First-principles data

compound & symmetry & method & remark & highest zone-center phonon [cm⁻¹] \\
\hline
Al$_{5}$CuRh$_{4}$ & P4/mmm, No. 123 & SevenNet-0 (machine-learned potential) & without LO-TO splitting & 361 \\
CsHg2InSe4 & I222 & DFT (PBEsol) & without LO-TO splitting & 240 \\
CoNi$_{2}$Si$_{5}$V & Imm2, No. 44 & PET-OMat-S (machine-learned potential) & without LO-TO splitting & 376 \\
Mo$_{2}$Pt$_{5}$Rh$_{2}$ & C2/m, No. 12 & PET-MAD-S 1.6 (machine-learned potential) & without LO-TO splitting & 194 \\
Ta4W3 & Cm & DFT (PBEsol) & without LO-TO splitting & 196 \\
Al$_{2}$CuNi$_{2}$Ti & Amm2, No. 38 & EAM (force field) & without LO-TO splitting & 296 \\
Cs2Te3 & Immm & PET-MAD-S 1.6 (machine-learned potential) & without LO-TO splitting & 120 \\
CuGa$_{4}$Pt & P4/mmm, No. 123 & SevenNet-l3i5 (machine-learned potential) & without LO-TO splitting & 166 \\
CsKNa$_{2}$Te$_{2}$ & P$\bar{3}$m1, No. 164 & DFT (PBEsol) & without LO-TO splitting & 171 \\
Ru$_{3}$Sb$_{2}$Ti$_{2}$ & R3m, No. 160 & DFT (PBEsol) & without LO-TO splitting & 265 \\
Cl$_{6}$LuNa$_{3}$ & R$\bar{3}$, No. 148 & DFT (PBEsol) & without LO-TO splitting & 275 \\
Ca$_{2}$O$_{5}$W & C2, No. 5 & SevenNet-0 (machine-learned potential) & doubtful: it relaxed to a cell whose proportions differ from the given one's by over 8%; without LO-TO splitting & 762 \\
MgPb2Sn2Se5 & Imm2 & DFT (PBEsol) & without LO-TO splitting & 211 \\
TaFeB4 & P6/mmm & DFT (PBEsol) & without LO-TO splitting & 817 \\
HfZr2CN2 & I4/mmm & PET-OMAD-S (machine-learned potential) & without LO-TO splitting & 584 \\
La2YRhPd2Sn3 & Amm2 & DFT (PBEsol) & without LO-TO splitting & 196 \\
CdISbSe$_{2}$ & C2/m, No. 12 & PET-OMAD-S (machine-learned potential) & without LO-TO splitting & 201 \\
Ag$_{3}$CaGa$_{3}$ & P2$_{1}$/m, No. 11 & SevenNet-l3i5 (machine-learned potential) & without LO-TO splitting & 189 \\
RuRh4Al5 & P4/mmm & DFT (PBEsol) & without LO-TO splitting & 409 \\
SrGaAlSe4 & P4/nbm & DFT (PBEsol) & without LO-TO splitting & 396 \\
Al$_{2}$MoRu$_{3}$ & P4/mmm, No. 123 & DFT (PBEsol) & without LO-TO splitting & 353 \\
Ni$_{2}$YZn$_{4}$ & I4/mmm, No. 139 & DFT (PBEsol) & without LO-TO splitting & 262 \\
Ag$_{3}$As$_{2}$Ca$_{3}$Sb & P$\bar{6}$2m, No. 189 & PET-OMat-S (machine-learned potential) & without LO-TO splitting & 218 \\
Ag$_{5}$Se$_{4}$Sr & Immm, No. 71 & DFT (PBEsol) & without LO-TO splitting & 174 \\
SiV$_{5}$ & Cmmm, No. 65 & DFT (PBEsol) & without LO-TO splitting & 393 \\
Sb$_{5}$ScSe$_{6}$Te$_{3}$ & Cm, No. 8 & PET-OMAD-S+D3(BJ) (machine-learned potential) & without LO-TO splitting & 236 \\
Ge$_{2}$NbSi$_{2}$Ti & C2, No. 5 & MACE-MPA-0 (machine-learned potential) & without LO-TO splitting & 352 \\
Ge$_{2}$ScY$_{2}$ & P4/mbm, No. 127 & DFT (PBEsol) & without LO-TO splitting & 216 \\
GdPd$_{2}$Si & Pnma, No. 62 & r2SCAN meta-GGA & without LO-TO splitting & 331 \\
HfSi$_{2}$Ta$_{3}$ & Fmm2, No. 42 & PET-OMAD-S (machine-learned potential) & without LO-TO splitting & 391 \\
Fe$_{4}$Hf$_{5}$Zn & P4/mmm, No. 123 & PET-OMat-S (machine-learned potential) & without LO-TO splitting & 234 \\
GeNi$_{3}$Se$_{4}$ & I$\bar{4}$2m, No. 121 & DFT (PBEsol) & without LO-TO splitting & 266 \\